Crystal  Space group  System  Theory  Remark  Formation energy [eV]
hexagonal HgZn$_{2}$S$_{3}$  P6$_{3}$mc  $\mathrm{v_{Zn}}^{×}$ (site 1 of 2), 36-atom cell, from the pure elements  DFT-LDA  doubtful: it includes the strain energy of another functional's geometry  4.03
Y3LuO6  R3  neutral F interstitial, 30-atom cell, from the pure elements  SevenNet-l3i5 (machine-learned potential)  -  -1.34
rhombohedral InGaMgO$_{4}$  R3m  $\mathrm{Mg_{i}}^{×}$, 28-atom cell, from the pure elements  DFT (PBEsol)  -  2.34
AgCu3Ni2Sn2  Pm  neutral Ag-on-Sn antisite (site 1 of 2), 32-atom cell, from the pure elements  DFT (PBEsol)  -  0.58
ZrTiN2  P4/mmm  neutral Zr vacancy, 32-atom cell, from the pure elements  r2SCAN meta-GGA  doubtful: it includes the strain energy of another functional's geometry  3.66
monoclinic W$_{2}$MoS$_{5}$Te  Cm  $\mathrm{v_{S}}^{×}$ (site 2 of 5), 27-atom cell, from the pure elements  r2SCAN meta-GGA  doubtful: it includes the strain energy of another functional's geometry  3.03
Na2Si2Se5  Cmcm  neutral Si vacancy (site 1 of 2), 36-atom cell, from the pure elements  DFT (PBE)  doubtful: it includes the strain energy of another functional's geometry  3.01
orthorhombic Ta$_{2}$O$_{5}$  Pbam  $\mathrm{v_{O}}^{×}$ (site 3 of 3), 28-atom cell, O-rich  r2SCAN meta-GGA  -  6.53
1T-PtSe$_{2}$  -  $\mathrm{Li_{i}}^{×}$, under +2.4% of biaxial strain in the (0001) plane, 27-atom cell, Se-rich  optB88-vdW  doubtful: it includes the strain energy of another functional's geometry  -0.87
tetragonal HfGeSi$_{4}$N$_{8}$  I$\bar{4}$  $\mathrm{H_{i}}^{×}$, 28-atom cell, from the pure elements  DFT (PBEsol)  -  1.12
alpha-AlF$_{3}$  -  $\mathrm{v_{F}}^{×}$, 32-atom cell, Al-rich  r2SCAN meta-GGA  -  2.14
tetragonal CaFe$_{2}$PAs  I4mm  $\mathrm{As_{P}}^{×}$, 25-atom cell, from the pure elements  DFT-LDA  doubtful: it includes the strain energy of another functional's geometry  0.89
hexagonal AlVN$_{2}$H  P$\bar{6}$m2  $\mathrm{Va_{V}}^{×}$, under +2% of biaxial strain in the (0001) plane (on the ordered crystal's own axes), 35-atom cell, from the pure elements  PW91  doubtful: it includes the strain energy of another functional's geometry  6.49
HfZr4CN4  Cm  neutral C interstitial, 30-atom cell, from the pure elements  MACE-MPA-0 (machine-learned potential)  -  4.02
rhombohedral ordered GaP$_{0.5}$As$_{0.5}$  R3m  $\mathrm{Ga_{P}}^{×}$ (site 2 of 2), 32-atom cell, from the pure elements  rSCAN  doubtful: it includes the strain energy of another functional's geometry  2.50
Sr2PdO3  Immm  neutral Pd interstitial, 30-atom cell, from the pure elements  r2SCAN meta-GGA  -  3.60